Calculated properties

| compound | space group | functional | result |
|---|---|---|---|
| GaInSrBa | Amm2, no. 38 | r²SCAN | ρ × λ (worst axis) 133 ×10⁻¹⁶ Ω m² |
| Sn$_{2}$Ni$_{3}$Mg | P6/mmm, no. 191 | r²SCAN | ρ × λ (worst axis) 17.0 ×10⁻¹⁶ Ω m² |
| Nb2VPt | P42/mmc | r²SCAN | ρ × λ (worst axis) 19.1 ×10⁻¹⁶ Ω m² |
| MnScC | C2/m, no. 12 | r²SCAN | ρ × λ (worst axis) 64.4 ×10⁻¹⁶ Ω m² |
| Ga$_{3}$InBa | I4mm, no. 107 | r²SCAN | ρ × λ (worst axis) 31.4 ×10⁻¹⁶ Ω m² |
| TaSc$_{8}$ | I4/mmm, no. 139 | r²SCAN | ρ × λ (worst axis) 39.2 ×10⁻¹⁶ Ω m² |
| Sc2ZrIr | Cmcm | r²SCAN | ρ × λ (worst axis) 41.5 ×10⁻¹⁶ Ω m² |
| Cu$_{4}$Pd$_{5}$W | P4/mmm, no. 123 | r²SCAN | ρ × λ (worst axis) 17.4 ×10⁻¹⁶ Ω m² |
| GaRuY$_{2}$C | P4/mmm, no. 123 | r²SCAN | ρ × λ (worst axis) 16.5 ×10⁻¹⁶ Ω m² |
| TaCaB$_{4}$ | P6/mmm, no. 191 | r²SCAN | ρ × λ (worst axis) 20.3 ×10⁻¹⁶ Ω m² |
| IrLa$_{2}$Sr | R$\bar{3}$m, no. 166 | r²SCAN | ρ × λ (worst axis) 28.5 ×10⁻¹⁶ Ω m²; transport spin polarization 17 % |
| Ga$_{3}$Ni$_{4}$ | R$\bar{3}$, no. 148 | r²SCAN | ρ × λ (worst axis) 11.4 ×10⁻¹⁶ Ω m² |
| Pd$_{9}$Mn$_{2}$Te | P4/mmm, no. 123 | r²SCAN | ρ × λ (worst axis) 17.5 ×10⁻¹⁶ Ω m²; transport spin polarization 32 % |
| Sr$_{3}$P | Pnma, no. 62 | r2SCAN+rVV10 | ρ × λ (worst axis) 783 ×10⁻¹⁶ Ω m²; transport spin polarization -13 % |
| Ca5MgAu6 | Immm | r²SCAN | ρ × λ (worst axis) 16.7 ×10⁻¹⁶ Ω m² |
| Zn$_{6}$Cu$_{8}$Mn | R$\bar{3}$, no. 148 | r²SCAN | ρ × λ (worst axis) 13.3 ×10⁻¹⁶ Ω m²; transport spin polarization 15 % |
| Ga$_{3}$Ba$_{2}$Ge | Fmmm, no. 69 | r²SCAN | ρ × λ (worst axis) 106 ×10⁻¹⁶ Ω m² |
| Ti2As | Pnma | r²SCAN | ρ × λ (worst axis) 22.1 ×10⁻¹⁶ Ω m² |
| La3NiIn5 | P-62m | r²SCAN | ρ × λ (worst axis) 38.5 ×10⁻¹⁶ Ω m² |
| Zn$_{9}$Ir$_{2}$Ca | I4$_{1}$/amd, no. 141 | r²SCAN | ρ × λ (worst axis) 20.8 ×10⁻¹⁶ Ω m² |
| Ir$_{6}$TiZr$_{5}$ | C2/m, no. 12 | r²SCAN | ρ × λ (worst axis) 47.3 ×10⁻¹⁶ Ω m² |
| Ti2Nb4C3P3 | C2/c | r²SCAN | ρ × λ (worst axis) 21.0 ×10⁻¹⁶ Ω m² |
| HfNb3C2As2 | P3m1 | r²SCAN | ρ × λ (worst axis) 20.6 ×10⁻¹⁶ Ω m² |
| HfZrFe2 | P4/mmm | r²SCAN | ρ × λ (worst axis) 23.0 ×10⁻¹⁶ Ω m² |
| Pd7Bi3 | C2/m | r²SCAN | ρ × λ (worst axis) 19.8 ×10⁻¹⁶ Ω m² |
| Ni2Pd4Pt3 | C2/m | r²SCAN | ρ × λ (worst axis) 13.4 ×10⁻¹⁶ Ω m²; transport spin polarization 12 % |
| Zn$_{3}$Lu | Pnma, no. 62 | r²SCAN | ρ × λ (worst axis) 24.9 ×10⁻¹⁶ Ω m² |
| AlCu$_{3}$ | Pnma, no. 62 | r²SCAN | ρ × λ (worst axis) 10.4 ×10⁻¹⁶ Ω m² |
| SnAu$_{2}$Y | P6$_{3}$/mmc, no. 194 | r²SCAN | ρ × λ (worst axis) 28.0 ×10⁻¹⁶ Ω m² |
| ScY$_{3}$ | Pmmn, no. 59 | r²SCAN | ρ × λ (worst axis) 32.0 ×10⁻¹⁶ Ω m²; transport spin polarization -1 % |
| InCo$_{2}$Np$_{2}$ | P4/mbm, no. 127 | r²SCAN | ρ × λ (worst axis) 19.1 ×10⁻¹⁶ Ω m²; transport spin polarization -44 % |
| Bi$_{2}$WTi$_{4}$ | I4/mcm, no. 140 | r²SCAN | ρ × λ (worst axis) 81.5 ×10⁻¹⁶ Ω m² |